Simulation summary

With vdW-DF-C09, we obtain for Co5MoTaW (Cm, #8) (cell parameters taken from WTaMoRu5) a net magnetization of 0.0 μB/atom.
Calculations on Fe3Ni5 (P4/mmm, #123) (under an applied pressure of 3 GPa) with DFT (LDA) yield a net magnetization of 1.3 μB/atom.
Calculations on Fe3PdPt2 (P3m1, #156) with hybrid DFT (HSE06) yield a net magnetization of 1.8 μB/atom.
With DFT (r2SCAN), we obtain for CoPd2Pt2 (I4/mmm, #139) a net magnetization of 0.7 μB/atom.
With hybrid DFT (HSE06), we obtain for CaCuF6 (C2/m, #12) a net magnetization of 0.1 μB/atom.
Calculations on CoFe13Ir2 (P4/mmm, #123) with vdW-DF2 yield a net magnetization of 2.1 μB/atom.
With DFT-PBEsol, we obtain for Al2CoO8Se (Cmmm, #65) (cell parameters taken from CoAl2TeO8) a net magnetization of 0.1 μB/atom.
With r²SCAN+rVV10, we obtain for CrSe2Te4W2 (P3m1, #156) (ferromagnetic (10-10) planes stacked antiferromagnetically) a net magnetization of 0.0 μB/atom.
With DFT (r2SCAN), we obtain for Fe4Pd4Ni5 (I4/m) a net magnetization of 1.3 μB/atom.
With DFT (LDA), we obtain for InNiPtRu (F-43m, #216) a net magnetization of 0.2 μB/atom.
With DFT (r2SCAN), we obtain for Co3FeSi2 (C2/m, #12) (under an applied pressure of 2.5 GPa) a net magnetization of 1.0 μB/atom.
With vdW-DF2, we obtain for Co2PdSc4Zn (R-3m, #166) (ferromagnetic (0001) planes stacked antiferromagnetically) a net magnetization of 0.0 μB/atom.